First-principles data

Within B3LYP-D4/C-PCM, the first intermediate in the aqueous cleavage of the Si-O bond of SiF3-OSi(OH)3 (a cluster model of SiO2) by NH2OH (by its O) (3 further explicit waters, etchant at 1 mol/L, associative path; at this point: adduct) is found to have a Si-O distance (bond to the leaving group) of 1.641 Å.
Within B3LYP-D4/C-PCM, the second transition state in the aqueous cleavage of the Si-O bond of Si(OH)3-OSn(OH)3 (a cluster model of a silicate of Sn) by water (3 further explicit waters, in pure water, associative path; at this point: Si-O breaks) is found to have a Si-O distance (bond to the leaving group) of 2.262 Å and a magnitude of the imaginary frequency of 149 cm-1.
the gas-phase protolysis Si(CH3)3(N(CH3)2) + HCOOH → Si(CH3)3(OCHO) + HN(CH3)2 was studied in ωB97X-D3(BJ), where its Si-O distance (new bond in the first product) equals 1.72 Å, its Si-O Mayer bond order (new bond in the first product) equals 0.98, its Hirshfeld charge on the Si in the first product equals 0.45 e, its H-N distance (new bond in the second product) equals 1.01 Å and its H-N Mayer bond order (new bond in the second product) equals 0.98.
the third transition state in the aqueous cleavage of the Si-O bond of Si(OSiH3)3-OH (a cluster model of SiO2) by water (3 further explicit waters, in pure water, associative path; at this point: H transfer) was studied in B3LYP-D4/C-PCM, where its Si-O distance (bond to the leaving group) equals 1.746 Å and its magnitude of the imaginary frequency equals 423 cm-1.
Within B3LYP-D4/C-PCM, the third transition state in the aqueous cleavage of the Si-O bond of Si(OH)2F-OH by H3PO4 (3 further explicit waters, etchant at 1 mol/L, associative path; at this point: Si-O breaks) is found to have a Si-O distance (bond to the leaving group) of 2.378 Å and a magnitude of the imaginary frequency of 143 cm-1.
Within B3LYP-D4/C-PCM, the intermediate in the aqueous cleavage of the Si-O bond of Si(OSiH3)2(CH3)-OSiH3 (a cluster model of a low-k organosilicate) by HF (3 further explicit waters, etchant at 1 mol/L, associative path; at this point: adduct) is found to have a Si-O distance (bond to the leaving group) of 1.828 Å, a Si-F distance (new bond) of 1.771 Å and an angle between the new bond and the bond to the leaving group of 175 degrees.
the first intermediate in the aqueous cleavage of the Si-O bond of Si(OH)3-OSiH3 (a cluster model of SiO2) by HF (2 further explicit waters, etchant at 1 mol/L, associative path; at this point: adduct) was studied in B3LYP-D4/C-PCM, where its Si-O distance (bond to the leaving group) equals 1.787 Å, its Si-F distance (new bond) equals 1.740 Å and its angle between the new bond and the bond to the leaving group equals 180 degrees.
Within B3LYP-D4/C-PCM, the third intermediate in the aqueous cleavage of the Si-O bond of SiF3-OSiH3 (a cluster model of SiO2) by NH2O⁻ (3 further explicit waters, etchant at 1 mol/L, associative path; at this point: adduct) is found to have a Si-O distance (bond to the leaving group) of 1.673 Å.
gaseous Si(OMe)2⁺ (doublet, cation of: dimethoxosilicon) was studied in ωB97X-D3(BJ), where its Si-O distance (center to ligand) equals 1.565 Å and its O-Si-O angle equals 117 degrees.
Within B3LYP-D4/C-PCM, the first transition state for hydrolysis of the Si-O bond of the SiO$_2$ cluster model Si(OSiH$_3$)$_2$(OCH$_3$)-OSiH$_3$ in aqueous solution (3 further explicit waters, in pure water, associative path; at this point: Si-O forms) is found to have a Si-O distance (bond to the leaving group) of 1.639 Å, a magnitude of the imaginary frequency of 93 cm-1, a Si-O distance (forming bond) of 2.215 Å and an angle between the forming bond and the bond to the leaving group of 80 degrees.
Within B3LYP-D4/C-PCM, the first intermediate in the aqueous cleavage of the Si-O bond of Si(OSiH3)2(CH3)-OSiH3 (a cluster model of a low-k organosilicate) by HF with HCl (3 further explicit waters, etchant at 1 mol/L, its parts already together, associative path; at this point: adduct) is found to have a Si-O distance (bond to the leaving group) of 1.679 Å, a Si-F distance (new bond) of 1.699 Å and an angle between the new bond and the bond to the leaving group of 93 degrees.
Within B3LYP-D4/C-PCM, the second transition state in the aqueous cleavage of the Si-O bond of SiF3-OSi(NH2)3 (a cluster model of silicon oxynitride) by HF (3 further explicit waters, etchant at 1 mol/L, associative path; at this point: 2 H transfers) is found to have a Si-O distance (bond to the leaving group) of 1.649 Å and a magnitude of the imaginary frequency of 489 cm-1.
Within B3LYP-D4/C-PCM, the first transition state in the aqueous cleavage of the Si-O bond of Si(CH3)3-OSi(OH)3 (a cluster model of a silylated oxide or low-k film) by F⁻ with NH4⁺ (3 further explicit waters, etchant at 1 mol/L, its parts already together, associative path; at this point: Si-F forms) is found to have a Si-O distance (bond to the leaving group) of 1.792 Å, a magnitude of the imaginary frequency of 110 cm-1, a Si-F distance (forming bond) of 2.186 Å and an angle between the forming bond and the bond to the leaving group of 174 degrees.
Within B3LYP-D4/C-PCM, the first intermediate in the aqueous cleavage of the Si-O bond of Si(OSi(OH)3)F2-OSi(OH)3 (a cluster model of SiO2) by F⁻ (3 further explicit waters, etchant at 1 mol/L, associative path; at this point: adduct) is found to have a Si-O distance (bond to the leaving group) of 1.649 Å.
Within B3LYP-D4/C-PCM, the third transition state in the aqueous cleavage of the Si-O bond of Si(OH)2F-OSiH3 (a cluster model of SiO2) by water (helped by HF) (3 further explicit waters, etchant at 1 mol/L, associative path; at this point: Si-O breaks) is found to have a Si-O distance (bond to the leaving group) of 2.246 Å and a magnitude of the imaginary frequency of 144 cm-1.
aqueous Si(CH3)2(OSi(CH3)3)-OSi(CH3)3 (bond at the dash intact, prior to any attack) was studied in B3LYP-D4/C-PCM, where its Si-O distance (bond to the leaving group) equals 1.647 Å.